Computed values

3C-SiC (space group F-43m) doped with 3.0×10²¹ cm⁻³ B occupying 6.25% of the C sites, neutral dopants in a periodic supercell, undoped r2SCAN lattice parameters, without SOC | r²SCAN (remark: not checked against measurements) | spectral weight kept by the unfolded band (at the Fermi surface): 57 % | share of the band on B (at the Fermi surface): 18 % | share of the band on the replaced atom before doping (at the Fermi surface): 4.5 %
gas-phase reaction WI3 → WI2 + I | rev-vdW-DF2//PBE0-D3(BJ) (remark: not checked against measurements) | reaction enthalpy at 298 K: 308.2 kJ/mol
wurtzite GaN with 4.17% of the anions replaced by P, unstrained Ga₄₈P₂N₄₆ supercell | r²SCAN (remark: not checked against measurements) | longitudinal sound speed along c at open circuit: 8.05 km/s
gas-phase reaction MoOCl4 + cyclo[OSiH2OSiH2] → MoO(OSiH2OSiH2Cl)Cl3, second reactant: a molecular model of a siloxane ring of two Si; surface modeled: silica | CCSD(T)//ωB97X-D3(BJ) (remark: not checked against measurements; the new group bends back onto the metal, which a surface may not allow) | reaction enthalpy at 298 K: -151.0 kJ/mol
gas-phase DEA pathway of TiO(OH) with TiO⁻ as the ionic fragment and OH as the neutral fragment | B2GP-PLYP-D3(BJ)//ωB97X-D3(BJ) (remark: not checked against measurements) | thermochemical threshold energy at 0 K: 3.46 eV
H–Si(110) (one Si–H bond per top-layer atom), surface Si atom (bonded to 3 Si, and to F of the adsorbate; level with the adsorbate-free surface's top heavy atom; one of 2 alike) beside reacted XeF2 (split into Xe (with no bond to the surface) and 2 × F (on Si)), coverage 0.80 × 10¹⁴ cm⁻² | PBEsol ΔSCF on r2SCAN+rVV10 geometries (remark: its lab check passed, but had no case like this; other products may be lower) | core-level Si 2p3/2 binding energy (from the vacuum level of the adsorbate-free surface, calibrated to one measured line): 105.04 eV | core-level Si 2p3/2 binding-energy shift (relative to the substrate's own line): 1.01 eV
the gas-phase reaction AlMe3(NMe3) → AlMe3 + NMe3 | CCSD(T)//PBE0-D3(BJ) | bond dissociation enthalpy at 298 K: 120.6 kJ/mol
pair of neutral Kr and Sn atoms in vacuum, lowest-energy state found, zero impact parameter, as a function of c.m. collision energy | scalar-relativistic Hartree-Fock (remark: not checked against measurements) | distance of closest approach (at 1000 eV): 0.682 Å | distance of closest approach (at 3000 eV): 0.4789 Å
gas-phase dissociation GeF4(NH3)⁺ (in loosely held pieces) → GeF3(NH3)⁺ + F | ωB97M-V//ωB97X-D3(BJ) (remark: not checked against measurements) | dissociation energy at 0 K: 1.84 eV
reaction MoF₅* + Al* → MoF₄* + AlF* on the Mo(110) surface | r2SCAN+rVV10//rev-vdW-DF2 (remark: this method puts whole depositions too far uphill) | reaction energy (each species adsorbed separately): -1.22 eV
gaseous Ti(NH2)2(NMe2), name: diamido(dimethylamido)titanium | ωB97M-V//ωB97X-D3(BJ) (remark: a ground state's spin is unsure; spin-contaminated; the ion is at best metastable) | Ti 3d share of the extra electron's orbital in the relaxed anion: 71 % | Ti 4s share of the extra electron's orbital in the relaxed anion: 23 % | share of the extra electron's orbital in the relaxed anion that lies outside the free atoms' occupied shells: 4 % | root-mean-square radius of the extra electron's orbital in the relaxed anion: 1.8 Å
Ru(0001), with a quarter layer of O in hcp hollows (2×2), C atom (bonded to 2 O) of intact adsorbed CO2, coverage 0.99 per nm² | PBEsol ΔSCF on r2SCAN+rVV10 geometries | core-level C 1s binding energy (from the Fermi level, calibrated to one measured line): 289.03 eV
amorphous 2:1:1 indium-gallium-zinc oxide, Zn atom (bonded to 4 O at 1.96 to 2.12 Å), melt-quench model no. 6, without defects | r2SCAN with semicore states (remark: such values missed their lab check; a learned potential made the glass) | quadrupole coupling C_Q of ⁶⁷Zn: -24.6 MHz
elementary step SiCl₂CH₃* + * → CH₃* + SiCl₂* on Ni(111) | optB88-vdW//rev-vdW-DF2 (remark: the same calculation in rev-vdW-DF2 missed its lab check) | activation barrier from the adsorbed reactant: 0.80 eV
rs-Al₀.₇₅Sc₀.₂₅N with 2.08 cation% Ca and 2.08 cation% Hf, fully relaxed, single Al₃₄Sc₁₂HfCaN₄₈ SQS | GGA-PBEsol (remark: the same calculation in r2SCAN+rVV10 missed its lab check) | energy relative to the wurtzite phase: 80.2 meV per formula unit
2H-WSe2 (P63/mmc), Sc on W's site | DD-RSH-CAM (remark: this method missed its lab check on levels) | zero phonon line (electron capture at charge 0): 1.09 eV | relaxation energy (electron capture at charge 0): 0.02 eV | emission peak if radiative (electron capture at charge 0): 1.07 eV | emission width at 300 K (electron capture at charge 0): 0.08 eV
hexagonal molybdenum phosphide (P6̄m2, no. 187), substrate-free layer, 3.98 nm thick, parallel to the (0001) plane, 25 atomic planes, top and bottom surfaces terminated by molybdenum | r²SCAN (remark: this method missed its lab check on elements' work functions) | work function: 4.13 eV
amorphous In-Ga mixed oxide with a molar In-to-Ga ratio of 1:5, O atom (bonded to 3 Ga; 3.37 Å from the defect) at an O vacancy holding two H (charge +2; as one H on metal and a hydroxyl; the missing O was bonded to 1 In and 3 Ga; nearest metals Ga at 1.9 Å, Ga at 2.2 Å, Ga at 2.3 Å, In at 2.5 Å and Ga at 3.6 Å) | HSE06 on r2SCAN geometries (remark: such values missed their lab check; a learned potential made the glass) | quadrupole coupling C_Q of ¹⁷O: 6.08 MHz
the gas-phase reaction Zr(CH3O)(MeCp)2(CH3) → Zr(HCHO)(MeCp)2 + CH4 | r2SCAN+rVV10//PBE0-D3(BJ) (remark: the same calculation in ωB97M-V missed its lab check on main-group barriers) | activation enthalpy at 298 K (one step): 121.0 kJ/mol
interstitial S at an asymmetric Σ75 (3 4̄ 0)/(2 1̄1 10) GB in fcc Cu, 52.2°, MLFF-screened site, rank 3 out of 62 counting from the most stable, areal solute concentration 1.04 atoms/nm² | r2SCAN + Landauer transport (remark: this method missed its lab check on pure metals' clean boundaries) | specific resistance added to the clean boundary's: 0.1 fΩ m² | specific resistance: 0.296 fΩ m² | mean electron reflection probability: 25.7 % | Landauer conductance per area: 0.8678 ×10¹⁵ S/m²
monoclinic IGZO (P2/m, no. 10), Al_Zn-Vac_Zn complex, Ga and Zn ordered in rows, charge 0, spin 1/2, about C1 symmetry, nucleus: Zn with 4 O at 1.97 to 2.00 Å, 2.0 Å from the atom with the most spin | r2SCAN on HSE06 geometries (remark: this charge is never the stable one; the isotropic part lacks core polarization) | isotropic ⁶⁷Zn hyperfine coupling a: -15.8 MHz | axial ⁶⁷Zn hyperfine coupling b (A∥ = a + 2b): -1.50 MHz
(B, La)-codoped w-AlN with B on 12.5% and La on 12.5% of cation sites, zero stress, single Al₃₆B₆La₆N₄₈ SQS, monodomain state | GGA-PBEsol (remark: the same calculation in r2SCAN+rVV10 missed its lab check) | piezoelectric constant d33,f of a clamped film (along c): 6.45 pm/V
monoclinic ordered Hf₀.₅Zr₀.₅O₂ (Pc, no. 7), point defect F_O, polar orthorhombic phase, Hf and Zr in alternate (001) planes, charge 0, spin 1/2, on the O site with 1 Hf and 2 Zr at a mean 2.11 Å, about C1 symmetry, nucleus: Zr with 7 O at 2.07 to 2.22 Å, 3.33 Å from the atom with the most spin | r2SCAN on HSE06 geometries (remark: hardly checked against measurements for such a metal; much of the isotropic part may be the PAW potential's error; the isotropic part is numerically unsure by about 3 MHz; the orbital term is left out, and may be large; the isotropic part lacks core polarization; in a test radical the isotropic part was over 25% off the all-electron value) | isotropic ⁹¹Zr hyperfine coupling a: 20.3 MHz
bare RuAl (110) substrate, F atom (in F4W; bonded to W, and to Ru of the surface) of reacted WF6 (split into F4W (on Al and Ru) and 2 × F (on Al and Ru)), coverage 1.00 × 10¹⁴ cm⁻² | RPBE ΔSCF on r2SCAN+rVV10 geometries (remark: not checked against measurements; other products may be lower) | core-level F 1s binding-energy shift (relative to F bonded to W in gaseous WF6, after adding the adsorbate-free surface's work function): -3.83 eV